nickel oxide, (001)-cut slab, about 8 Å thick, with Mg for the outermost Ni by GGA-PBE → mean distance to the nearest neighbour 2.093 Å, height between the outermost atoms 6.433 Å, distance from a replaced site to the nearest atom of the rest of the film 2.083 Å
cuprous oxide(111) surface (space group Pn$\bar{3}$m), 7.3 Å film by HSE → electron affinity 3.7 eV [measured: Cu2O (cuprite, Pn-3m): electron affinity = 3.1 eV (300 K, approximate)]
mercury telluride (space group F$\bar{4}$3m) by GGA-PBE → bulk modulus 34 GPa [measured: bulk modulus = 43.7 GPa (single crystal, 290 K, from measured single-crystal stiffnesses)]
Nb2Cr2CN (space group P21/m) by r²SCAN → density of states within about 0.4 eV of the Fermi level 0.423 states/eV per atom
zinc telluride(110) surface, 19.3 Å film by HSE06@PBE → electron affinity 3.1 eV [measured: ZnTe (F-43m): electron affinity = 3.5 eV (approximate value)]
Ge1 Si2(001) surface (space group C2/c), 16.2 Å film, hydrogen-capped by BLYP (remark: doubtful: it includes the strain energy of another functional's geometry) → surface energy relative to the bulk and H2 molecules 0.054 J/m²
B1 lutetium monoselenide(110) surface, 7.8 Å film by PET-OMat-S (machine-learned potential) → surface energy 0.6 J/m2
Hf2NbTi5Si8 (space group Pmm2) by r²SCAN → density of states within about 0.4 eV of the Fermi level 0.518 states/eV per atom
Pt2 Si3 (space group P6$_3$/mmc) by optB88-vdW (remark: doubtful: it includes the strain energy of another functional's geometry) → formation energy -0.4 eV/atom
CoNiGeSi (space group Pmn21) by PET-OMat-S (machine-learned potential) → bulk modulus 161 GPa
O4 Ta1 V1 (space group I4$_1$md) by SCAN → largest spin moment on one atom 1.801 μB
manganese diselenide (space group Pa$\bar{3}$) by GGA-PBEsol (remark: not the ground state) → lattice constant a 5.795 Å, density 7.267 g/cm³, mean distance to the nearest neighbour 2.398 Å, shortest distance between two atoms 2.398 Å